Calculated properties

orthorhombic ordered ZnS₀.₂₅Se₀.₇₅ [#25] by r2SCAN meta-GGA -> electron band mass 0.14 m₀
monoclinic S [#15], shear strain of +1.5% between the [010] and [001] directions by rev-vdW-DF2 -> electron band mass 0.39 m₀
monoclinic Li₅AsO₅ [#12] by r2SCAN meta-GGA -> electron band mass 0.63 m₀
LiNbO3-type ZnSnO₃ [#161], (11-20) in-plane biaxial strain of -0.75% by PBEsol+D3(BJ) -> electron band mass 0.19 m₀
trigonal SrMg₂Sb₂O₈ [#147], same cell size and shape as SrMg₂P₂O₈ by r2SCAN meta-GGA -> electron band mass 0.48 m₀
triclinic CuAg₃Zn₂Si₂S₈ [#1], -2% uniaxial strain parallel to [010] by DFT (PBEsol) -> electron band mass 0.20 m₀
HfPt2Se3Te3 [P31m] by r2SCAN-L (remark: doubtful) -> electron band mass 0.58 m₀
monoclinic C₅FeO₅ [#15] by r2SCAN+D3(BJ) -> electron band mass 3.87 m₀
monoclinic BiNbO₄ [#13] by DFT (PBEsol) -> electron band mass 1.05 m₀
rhombohedral LaCdSbS [#166] by r2SCAN meta-GGA -> electron band mass 0.14 m₀
CO₂-III [#64], 4 GPa by r2SCAN+D3(BJ) -> electron band mass 1.24 m₀
tetragonal BiOBr [P4/nmm], -3% biaxial strain in the (001) plane by rev-vdW-DF2 (remark: doubtful: two programs disagree under rev-vdW-DF2) -> electron band mass 0.39 m₀
tetragonal ZnLi₂SiTe₄ [#121] by HSE06 hybrid DFT -> electron band mass 0.25 m₀
rhombohedral CuGaSi₂O₆ [#146], (0001) in-plane biaxial strain of +2% by TASK -> electron band mass 0.40 m₀
rhombohedral Cd₆S₅Te [#146], +1% uniaxial strain parallel to [1-100] by DFT (PBEsol) -> electron band mass 0.10 m₀
rhombohedral Li₃CrO₃H₃ [#146], same cell size and shape as Li₃MoO₃H₃ by DFT (PBEsol) (remark: doubtful) -> electron band mass 5.65 m₀
triclinic ordered Si₀.₃₇₅Ge₀.₆₂₅O₂ [#1], 6 GPa by vdW-DF2 -> electron band mass 0.45 m₀
CaGa4O7 [C2/c], +1.5% uniaxial strain along [010] by DFT (PBEsol) -> electron band mass 0.35 m₀
X2 phase Y₂SiO₅, (010) in-plane biaxial strain of +0.5% by DFT (PBEsol) -> electron band mass 0.54 m₀
trigonal CsAlSe₂O₈ [#164], 8 GPa by GLLB-SC -> electron band mass 0.58 m₀
orthorhombic K₂SnHfSe₄ [#74] by DFT (PBEsol) (remark: doubtful: the gap is so narrow that the bands may be inverted) -> electron band mass 0.51 m₀
SrZrSbPO8 [Cm] by r2SCAN meta-GGA -> electron band mass 0.86 m₀
orthorhombic ZnGaF₅ [#71], uniaxially strained by +3% along [100], zero transverse strain by r2SCAN meta-GGA -> electron band mass 0.45 m₀
hexagonal Pb₃S₂Te [#186] by MGGAC -> electron band mass 1.09 m₀